Simulation summary

PBE+D3(BJ) run on orthorhombic CuAlOSe (Pmm2) (remark: doubtful) finished: DOS near E_F (about ±0.2 eV) = 0.418 states/eV per atom
AM05 run on tetragonal CoNiAl2 (P4/mmm) finished: DOS near E_F (about ±0.2 eV) = 0.572 states/eV per atom, average v_F = 3.822 10⁵ m/s
DFT-PBE run on tetragonal Pd2Ag3 (P4/mmm) finished: DOS near E_F (about ±0.2 eV) = 0.293 states/eV per atom
DFT-PBE run on trigonal ZrWSi (P3m1) finished: DOS near E_F (about ±0.2 eV) = 0.552 states/eV per atom, average v_F = 3.823 10⁵ m/s, Voigt–Reuss–Hill shear modulus = 35.83 GPa, VRH Young's modulus = 99.45 GPa, C11 = 194.6 GPa, C12 = 99.23 GPa
DFT-PBEsol run on Pb2ZrNbO6 (P4mm) finished: DOS near E_F (about ±0.2 eV) = 0.282 states/eV per atom, relative total energy (P4/mmm phase taken as zero) = -8.51 meV atom⁻¹
WC run on Mn3Pd (Pmm2) finished: DOS near E_F (about ±0.2 eV) = 1.236 states/eV per atom, average v_F = 2.312 10⁵ m/s
DFT-PBEsol run on orthorhombic MnCoPtNi (Pmmm) (remark: doubtful) finished: DOS near E_F (about ±0.2 eV) = 1.116 states/eV per atom, spin polarization near E_F = 32.90 %
DFT-PBEsol run on trigonal CrVBi2 (P-3m1), +0.8% (0001) biaxial strain finished: DOS near E_F (about ±0.2 eV) = 0.964 states/eV per atom, spin polarization near E_F = 58.96 %, max. atomic spin moment m_s = 2.980 μ_B, strain energy per atom = 0.861 meV atom⁻¹, average of the two in-plane principal stresses (tension taken as positive) = 0.791 GPa
DFT-PBE run on monoclinic IrPt3Si4 (Pm), -2% [001] uniaxial strain finished: DOS near E_F (about ±0.2 eV) = 0.236 states/eV per atom, strain energy per atom = 4.134 meV atom⁻¹, uniaxial stress σ (positive in tension) = -4.313 GPa
r²SCAN+rVV10 run on rhombohedral Sc4C2Ge (R3m), fixed In4C2Ge cell finished: DOS near E_F (about ±0.2 eV) = 0.730 states/eV per atom
DFT-PBEsol run on monoclinic Ni3PtSi4 (Pm), +2.4% [001] uniaxial strain finished: DOS near E_F (about ±0.2 eV) = 0.315 states/eV per atom, strain energy per atom = 3.433 meV atom⁻¹, uniaxial stress σ (positive in tension) = 3.458 GPa
DFT-r2SCAN run on orthorhombic ordered CrZr0.5Ti0.5N2 (Pmm2) (remark: doubtful) finished: DOS near E_F (about ±0.2 eV) = 0.253 states/eV per atom, spin polarization near E_F = -48.90 %, max. atomic spin moment m_s = 2.587 μ_B
PW91 run on rhombohedral Ti3VC2N2 (R-3m), +1.6% [0001] uniaxial strain finished: DOS near E_F (about ±0.2 eV) = 0.410 states/eV per atom
DFT-PBE run on orthorhombic ordered Ta0.75Nb0.25C (Pmm2) finished: DOS near E_F (about ±0.2 eV) = 0.845 states/eV per atom
DFT-PBE run on orthorhombic Al3B5C (Amm2), (001) in-plane biaxial strain of +3%, no out-of-plane cell relaxation finished: DOS near E_F (about ±0.2 eV) = 0.183 states/eV per atom, strain energy per atom = 18.51 meV atom⁻¹, average of the two in-plane principal stresses (tension taken as positive) = 10.87 GPa
DFT-PBEsol run on orthorhombic ordered Ta0.2Nb0.8N (Amm2), +0.8% (010) biaxial strain finished: DOS near E_F (about ±0.2 eV) = 0.095 states/eV per atom, strain energy per atom = 3.019 meV atom⁻¹, average of the two in-plane principal stresses (tension taken as positive) = 5.802 GPa
AM05 run on L12 MnPt3 (Pm-3m) finished: DOS near E_F (about ±0.2 eV) = 0.813 states/eV per atom, spin polarization near E_F = 29.57 %, Voigt–Reuss–Hill shear modulus = 111.2 GPa, VRH Young's modulus = 291.4 GPa, C11 = 359.9 GPa, C12 = 203.0 GPa
DFT-PBE run on PtCuAl2 (P4mm) finished: DOS near E_F (about ±0.2 eV) = 0.255 states/eV per atom, average v_F = 8.472 10⁵ m/s
DFT-PBE run on CsCl-type AuMg, +2.4% [001] uniaxial strain finished: DOS near E_F (about ±0.2 eV) = 0.288 states/eV per atom, average v_F = 13.37 10⁵ m/s, strain energy per atom = 1.531 meV atom⁻¹, uniaxial stress σ (positive in tension) = 1.288 GPa
DFT-r2SCAN run on MoGe (P213), +2% biaxial strain in the (001) plane, other dimensions held finished: DOS near E_F (about ±0.2 eV) = 0.734 states/eV per atom
DFT-PBEsol run on Sn3Ge6Si (R3m), +0.5% biaxial strain in the (0001) plane finished: DOS near E_F (about ±0.2 eV) = 0.053 states/eV per atom, strain energy per atom = 0.428 meV atom⁻¹, average of the two in-plane principal stresses (tension taken as positive) = 0.661 GPa
LAK run on rhombohedral ordered Ta1.5Nb1.5Pb (R32) finished: DOS near E_F (about ±0.2 eV) = 1.011 states/eV per atom
LAK run on cubic ScCd2 (Fd-3m) finished: DOS near E_F (about ±0.2 eV) = 0.892 states/eV per atom
DFT-r2SCAN run on tetragonal WGeSi (I4mm), +1.5% (001) biaxial strain finished: DOS near E_F (about ±0.2 eV) = 0.112 states/eV per atom
DFT (LDA) run on trigonal PdNiAgIn2 (P3m1), -0.75% (0001) biaxial strain finished: DOS near E_F (about ±0.2 eV) = 0.516 states/eV per atom
LAK run on tetragonal TiWIrCu (P4mm) finished: DOS near E_F (about ±0.2 eV) = 0.622 states/eV per atom, average v_F = 2.222 10⁵ m/s
r²SCAN+D4 run on cubic AgF (Fm-3m), fixed NaF cell (remark: doubtful) finished: DOS near E_F (about ±0.2 eV) = 0.158 states/eV per atom
DFT-PBE run on Hf4CN2 (I-4m2), -2.25% uniaxial strain along [110], other dimensions held finished: DOS near E_F (about ±0.2 eV) = 0.551 states/eV per atom, strain energy per atom = 8.030 meV atom⁻¹, uniaxial stress σ (positive in tension) = -8.534 GPa
DFT-PBEsol run on cubic LiOsPb2O6 (Fm-3m) finished: DOS near E_F (about ±0.2 eV) = 0.302 states/eV per atom
DFT-PBEsol run on cubic MnRhPdSn (F-43m), 15 GPa finished: DOS near E_F (about ±0.2 eV) = 0.611 states/eV per atom, average v_F = 4.800 10⁵ m/s, spin polarization near E_F = -23.83 %, max. atomic spin moment m_s = 3.546 μ_B
DFT-PBEsol run on cubic Ru (Fm-3m) finished: DOS near E_F (about ±0.2 eV) = 1.049 states/eV per atom, average v_F = 6.948 10⁵ m/s, Voigt–Reuss–Hill shear modulus = 208.1 GPa, VRH Young's modulus = 518.2 GPa, C11 = 523.6 GPa, C44 = 273.4 GPa [lab value: Ru (P63/mmc): shear modulus = 176 GPa, Young's modulus = 410 GPa (polycrystal, as cast)]
DFT (LDA) run on orthorhombic TiTaGe4 (F222) finished: DOS near E_F (about ±0.2 eV) = 0.347 states/eV per atom